Computed values

Si2CN4 in Aea2 (-0.5% (001) biaxial strain) was studied in SevenNet-0+D3(BJ) (machine-learned potential), where its energy relative to the unstrained cell equals 0.705 meV/atom and its mean in-plane stress, positive in tension equals -1.658 GPa.
Within r2SCAN meta-GGA, BaAl2Se2Te2 in Cccm ([100] axis strained uniaxially by +2%) is found to have an energy relative to the unstrained cell of 2.612 meV/atom and a uniaxial stress, positive in tension of 1.278 GPa.
KLi2SbS4 in I-42m (+1.5% [110]/[001] shear strain) was studied in DFT (PBEsol), where its energy relative to the unstrained cell equals 0.241 meV/atom and its shear stress equals 0.221 GPa.
In2Te5 in C2/m (+1.5% uniaxial strain along [010]) was studied in r2SCAN+D3(BJ), where its energy relative to the unstrained cell equals 1.181 meV/atom and its uniaxial stress, positive in tension equals 0.724 GPa.
Ta7Mo in Cmmm (-1.6% (010) biaxial strain) was studied in EAM (force field), where its energy relative to the unstrained cell equals 6.662 meV/atom and its mean in-plane stress, positive in tension equals -3.743 GPa.
Mg3HgS4 in P-43m ([001] axis strained uniaxially by -2.25%) was studied in DFT (PBEsol), where its energy relative to the unstrained cell equals 0.934 meV/atom and its uniaxial stress, positive in tension equals -0.551 GPa.
Within PET-OMat-S (machine-learned potential), Sn6STe5 in P-3m1 (-4.5% biaxial strain in the (10-10) plane) is found to have an energy relative to the unstrained cell of 21.55 meV/atom and a mean in-plane stress, positive in tension of -2.527 GPa.
Within rigid-ion Morse (force field), rock-salt CaO in Fm-3m (-1.6% uniaxial strain along [110]) is found to have an energy relative to the unstrained cell of 1.545 meV/atom and a uniaxial stress, positive in tension of -2.270 GPa.
Ca2VAsO7 in Cm (+1% uniaxial strain along [100], other dimensions held) was studied in DFT (PBEsol), where its energy relative to the unstrained cell equals 0.639 meV/atom and its uniaxial stress, positive in tension equals 1.403 GPa.
Within DFT (PBEsol), MgZn5O6 in P-3m1 (-0.5% uniaxial strain along [0001]) is found to have an energy relative to the unstrained cell of 0.179 meV/atom and a uniaxial stress, positive in tension of -1.180 GPa.
wurtzite BeO in P63mc (-1% biaxial strain in the (10-10) plane) was studied in Tersoff (force field), where its energy relative to the unstrained cell equals 2.434 meV/atom and its mean in-plane stress, positive in tension equals -5.364 GPa.
Mg2Al2Te4Se in P-3m1 (+1% uniaxial strain along [1-100]) was studied in PET-OMAD-S+D3(BJ) (machine-learned potential), where its energy relative to the unstrained cell equals 0.413 meV/atom and its uniaxial stress, positive in tension equals 0.528 GPa.
Within r2SCAN meta-GGA, MgZnSe2 in R3m (-3.6% (0001) biaxial strain) is found to have an energy relative to the unstrained cell of 22.79 meV/atom and a mean in-plane stress, positive in tension of -4.300 GPa.
Within HSE12s, Ti2FeIr2PdAl2 in P-4m2 (+1% biaxial strain in the (001) plane) (remark: doubtful) is found to have an energy relative to the unstrained cell of 1.833 meV/atom and a mean in-plane stress, positive in tension of 1.391 GPa.
AgCuCdSiSe4 in I-4 (+3.6% uniaxial strain along [110], other dimensions held) was studied in SevenNet-0 (machine-learned potential), where its energy relative to the unstrained cell equals 7.519 meV/atom and its uniaxial stress, positive in tension equals 2.636 GPa.
Within PET-OMAD-S (machine-learned potential), GeS2 in Fdd2 (+1.6% [010] uniaxial strain, lateral dimensions fixed) is found to have an energy relative to the unstrained cell of 1.054 meV/atom and a uniaxial stress, positive in tension of 0.753 GPa.
Within optB88-vdW, InAuNiSn in P3m1 (+1.5% biaxial strain in the (11-20) plane) (remark: doubtful) is found to have an energy relative to the unstrained cell of 2.945 meV/atom.
GaAl3BP5 in R3m ((0001) biaxial strain, ε_∥ = +2%, ε_⊥ = 0) was studied in r2SCAN+rVV10, where its energy relative to the unstrained cell equals 10.33 meV/atom and its mean in-plane stress, positive in tension equals 4.258 GPa.
Within MACE-MPA-0 (machine-learned potential), GaAl3N2P2 in P3m1 (+4.5% (0001) biaxial strain) is found to have an energy relative to the unstrained cell of 30.09 meV/atom and a mean in-plane stress, positive in tension of 6.407 GPa.
Within PET-OMAD-S (machine-learned potential), ZrNbSe4 in I-4m2 ([001] axis strained uniaxially by -1.5%) is found to have an energy relative to the unstrained cell of 1.174 meV/atom and a uniaxial stress, positive in tension of -1.149 GPa.
Zn5S3SeTe in R3m (+3% (10-10) biaxial strain) was studied in PET-OMat-S (machine-learned potential), where its energy relative to the unstrained cell equals 13.34 meV/atom and its mean in-plane stress, positive in tension equals 3.043 GPa.
MgCd2S3 in I-4m2 ([001] axis strained uniaxially by +0.5%) was studied in PET-OMAD-S (machine-learned potential), where its energy relative to the unstrained cell equals 0.047 meV/atom and its uniaxial stress, positive in tension equals 0.130 GPa.
TaGe2 in P6222 (+2.25% [0001]/[1-100] shear strain) was studied in MACE-MPA-0 (machine-learned potential), where its energy relative to the unstrained cell equals 2.648 meV/atom and its shear stress equals 2.321 GPa.
Within r2SCAN+D3(BJ), W2S3Te in P3m1 (+1% uniaxial strain along [11-20]) is found to have an energy relative to the unstrained cell of 1.282 meV/atom and a uniaxial stress, positive in tension of 2.077 GPa.
Within DFT (PBEsol), CsLiGeF6 in P312 ((0001) biaxial strain, ε_∥ = +3%, ε_⊥ = 0) is found to have an energy relative to the unstrained cell of 5.272 meV/atom and a mean in-plane stress, positive in tension of 1.554 GPa.
ZnAl2O4 spinel in Fd-3m (-1% biaxial strain in the (001) plane) was studied in DFT (PBEsol), where its energy relative to the unstrained cell equals 1.810 meV/atom and its mean in-plane stress, positive in tension equals -2.865 GPa.
Ca3W2N6 in I4/mmm (-2.4% (001) biaxial strain) was studied in PET-MAD-S 1.6 (machine-learned potential), where its energy relative to the unstrained cell equals 17.32 meV/atom and its mean in-plane stress, positive in tension equals -8.540 GPa.
Within DFT (PBEsol), Cd3HgZn2Te6 in Cm (+3% (100) biaxial strain) is found to have an energy relative to the unstrained cell of 7.895 meV/atom and a mean in-plane stress, positive in tension of 1.285 GPa.
Within PET-OMat-S (machine-learned potential), Al3B2As5 in R3m (-1.2% (10-10) biaxial strain) is found to have an energy relative to the unstrained cell of 3.299 meV/atom and a mean in-plane stress, positive in tension of -2.239 GPa.
Within PET-OMAD-S (machine-learned potential), MgCdPbZnSe4 in I-4 ([110] axis strained uniaxially by +1%) is found to have an energy relative to the unstrained cell of 0.122 meV/atom and a uniaxial stress, positive in tension of 0.097 GPa.
YVO4 in I41/amd (-4.5% (001) biaxial strain) was studied in DFT (PBEsol), where its energy relative to the unstrained cell equals 47.69 meV/atom and its mean in-plane stress, positive in tension equals -13.92 GPa.
Li5NBr2 in Immm (+2.25% [010]/[100] shear strain) was studied in DFT (PBEsol), where its energy relative to the unstrained cell equals 0.657 meV/atom and its shear stress equals 0.556 GPa.